| Compound | Space group | System | Functional | Result |
|---|---|---|---|---|
| α-bismuth tantalate | - | sodium interstitial (Na_{i}) | the study of a defect (r2SCAN, against HSE06's band edges, with one trapped carrier's self-interaction removed) | defect's formation energy in mid-gap, under the growth that favours it 1.67 eV; interstitial's formation energy in mid-gap, from its element -0.45 eV |
| α-cristobalite silica | - | sodium interstitial (Na_{i}) | the study of a defect in DD-RSH-CAM (with r2SCAN's lattice and size correction) | defect's donor level by DD-RSH-CAM, below the conduction-band bottom 1.06 eV; defect's deepest level by DD-RSH-CAM, from the nearer band edge 1.06 eV |
| palladium selenide (Pd3Se4) | R-3m | - | r2SCAN | magnetic moment 0.00 μB/atom |
| Ca16HfZr15O48 | P-1 | - | r2SCAN0 | volume 12.7 Å³/atom |
| calcium manganese antimonide (CaMn2Sb2) | P-3m1 | - | r2SCAN+rVV10 | shear modulus 28 GPa; Young's modulus 70 GPa |
| Y4Hf4N7F | R3m | without spin polarization | r2SCAN | theoretical band gap 0.00 eV |
| scandium tin oxide (ScSnO2) | R-3m | - | r2SCAN+rVV10 | bulk modulus 132 GPa |
| platinum zirconium oxide (PtZr7O16) | P1 | - | r2SCAN | density 6.63 g/cm³; cohesive energy 7.03 eV/atom |